We ran r2SCAN on Al substituting for Co at the Σ9 (221)[1-10] symmetric tilt grain boundary in fluorite CoSi2 (solute replacing Co at the GB plane, 1.27 nm² of boundary per solute atom) (remark: not checked against measurements) and found that its segregation energy E_seg (zero: solute substituting in bulk CoSi2, negative: bound) is -0.39 eV. When interstitial Ta in h-BN (P63/mmc) is calculated with DD-RSH-CAM (remark: a lower state may be missing; spin-orbit coupling matters here, and is left out; less sure for a partly filled d or f shell; this method missed its lab check), the (+/2+) defect level above the top of the valence band is 2.78 eV, the (+/2+) defect level below the bottom of the conduction band is 3.95 eV, the (0/+) defect level above the top of the valence band is 3.78 eV, the (0/+) defect level below the bottom of the conduction band is 2.95 eV, the (-/0) defect level above the top of the valence band is 5.46 eV and the (-/0) defect level below the bottom of the conduction band is 1.27 eV. When gaseous BHMeCl (name: chloro(methyl)borane) is calculated with ωB97M-V//ωB97X-D3(BJ), the ΔE_relax (cation, neutral geometry → cation geometry) is -0.28 eV. We ran r2SCAN ΔSCF on an O atom (neighbours Zn at 1.94 Å (which has 4 O), Ga at 1.98 Å (5 O), Ga at 2.00 Å (5 O), In at 2.36 Å (6 O)) in amorphous mixed oxide of indium, gallium and zinc in the atomic proportions 2:2:1 (quenched sample no. 4, free of defects) (remark: not checked against measurements; a learned potential made the glass) and found that its oxygen 1s core-level binding energy minus its mean value in the film without defects is 0.33 eV. When an O atom (of a hydroxyl; neighbours Zn at 1.97 Å (which has 4 O), In at 2.20 Å (6 O); H at 0.988 Å; 0.99 Å from the defect) at interstitial H (charge +1; as a hydroxyl; nearest metals Zn at 2.4 Å, In at 2.6 Å, Ga at 2.7 Å, In at 3.1 Å and In at 3.1 Å) in amorphous In-Ga-Zn oxide (In:Ga:Zn = 3:1:1) (1 eV broadening, energy scale calibrated to ZnO's measured peak) is calculated with LAK with a full core hole on r2SCAN geometries (remark: not checked against measurements; a learned potential made the glass), the O K-edge σ_abs at peak 1 of 2 is 0.74 Mb and the O K-edge XAS peak cross-section (peak 2 of 2) is 1.23 Mb. We ran RPBE ΔSCF on r2SCAN+rVV10 geometries on a surface Mo atom (bonded to 2 O and 10 Mo, and to I of the adsorbate; 1.1 Å below the adsorbate-free surface's top heavy atom) beside intact adsorbed EtI on O-covered Mo(110) (0.50 ML, threefold sites, 2×1) (adsorbed at a surface density of 0.89 × 10¹⁴ per cm²) (remark: its lab check passed, but had no case like this) and found that its Mo 3d5/2 binding energy (referenced to the Fermi level, calibrated to one measured line) is 228.27 eV and its Mo 3d5/2 binding energy shift relative to the substrate peak is 0.37 eV. When the second transition state in the aqueous cleavage of the Si-O bond of SiF3-OPO(OH)2 (a cluster model of phosphosilicate glass) by HF with H3O⁺ (3 further explicit waters, etchant at 1 mol/L, its parts already together, associative path; at this point: Si-O forms) is calculated with ωB97M-V/SMD//B3LYP-D4, the WBI of the Si–O bond to the leaving group is 0.51, the net atomic charge of the silicon centre from intrinsic atomic orbitals is 2.06 e, the IAO-derived partial atomic charge on the O being displaced is -0.96 e and the Wiberg index of the developing Si···O bond is 0.06. When the reaction MoBr* → Mo* + Br* on Si-terminated tetragonal MoSi2(112) precovered with 7.3 Si per nm² (1.24 nm² cell) is calculated with harmonic transition-state theory on RPBE//rev-vdW-DF2 (remark: the surface itself rearranges; the layer rearranges into a lower form than its reference; the search may have missed a lower arrangement of the layer; only an estimate, as no saddle converged), the log10 k_b (s⁻¹ per site, unit coverages) at 300 °C is 8.9. When the isolated neutral Ca–Sn diatomic system (lowest-energy electronic solution found, head-on encounter, energy as E_CM) is calculated with scalar-relativistic MP2 (remark: not checked against measurements), the closest-approach distance at 1 eV is 2.304 Å, the closest-approach distance at 3 eV is 2.111 Å, the closest-approach distance at 10 eV is 1.756 Å, the closest-approach distance at 30 eV is 1.449 Å, the closest-approach distance at 100 eV is 1.128 Å and the closest-approach distance at 300 eV is 0.846 Å. We ran r2SCAN+rVV10 on (ethylcyclopentadienyl)(pyrrolyl)ruthenium adsorbed on amorphous SiO2 surface bearing 4.1 OH groups per nm² (1.45 nm² supercell) (remark: one patch of a glass that a learned potential made; the slab has a lower form) and found that its d_min(N_molecule–H_surface) is 1.61 Å and its Q_Bader(adsorbate) is 0.10 e. We ran PBEsol (partly with r2SCAN force constants) + T-matrix and Boltzmann transport on Ta_{Ga} in monoclinic Ga2O3 (octahedral Ga site, +2 charge state, free-carrier scattering neglected, defect concentration 1×10²⁰ cm⁻³) (remark: the same calculation in r2SCAN missed its lab check on dopants that give free carriers; the defect's scattering is probably a little low; the longest shear waves are probably too slow) and found that its average phonon-defect relaxation rate 1/τ at 1 THz, force-constant change only is 0.69 ns⁻¹. We ran RPBE-D3//r2SCAN+rVV10 on WF6/chlorinated m-HfO2(-111) with 2.3 terminal + 6.9 bridging Cl nm⁻² (molecular adsorbate, areal density 0.76 nm⁻²) (remark: not checked against measurements) and found that its E_ads (negative for stable adsorption) is -0.30 eV. We ran rev-vdW-DF2 on cyclo[C(CH3)(NCH3)N(CH3)Si] adsorbed on Ru(10-11) (remark: a pose with a barely broken bond is lower; some starts fell apart, so it may be short-lived) and found that its r(Si–N) within the adsorbate is 1.72 Å. We ran r2SCAN on a Ga atom (bonded to 5 O; 3.48 Å from the defect) at an O vacancy holding one H (charge +1; as H on metal; the missing O was bonded to 1 In, 2 Ga and 1 Zn; nearest metals Ga at 1.9 Å, Zn at 2.1 Å, In at 2.3 Å, Ga at 2.5 Å and Ga at 2.9 Å) in amorphous InGaZnO4 (remark: not checked against measurements; a learned potential made the glass; without the cell's charged background, about 0.2 eV higher per unit of positive charge; with the core hole its sign may differ) and found that its initial-state Ga 1s core-level shift (CLS) from the mean Ga binding energy in the defect-free film is 0.11 eV and its initial-state contribution to the Ga 1s binding energy shift, referenced to the same atom with no defect present is 0.05 eV. When wurtzite GaN with Mg on 25% of the cation sites and Nb on 12.5% of the cation sites (stress-free, one quasi-random Ga30Mg12Nb6N48 cell, single domain) is calculated with HSE06 (remark: the same calculation in r2SCAN+rVV10 missed its lab check), the d33 is 6.5 pm/V, the d31 is -2.5 pm/V, the d15 is -2.8 pm/V and the d33,f of a substrate-clamped film along the c axis is 4.53 pm/V. We ran RPBE on a single Al adatom at a triangular-microfacet step edge (B step) on the (0001) face of Co (remark: the same calculation in r2SCAN+rVV10 missed its lab check on barriers) and found that its upper-terrace surface diffusion activation energy, hop mechanism is 0.049 eV, its energy barrier for hops parallel to the step, at its lower edge is 0.195 eV, its downhill hopping barrier across the step, from the upper edge is 0.580 eV, its Ehrlich–Schwöbel barrier via hopping (saddle-point energy at the step minus that on the terrace) is 0.530 eV, its step-descent barrier by exchange, from the upper step edge is 0.382 eV and its Ehrlich–Schwoebel barrier for exchange (step-descent saddle energy minus terrace saddle energy) is 0.332 eV.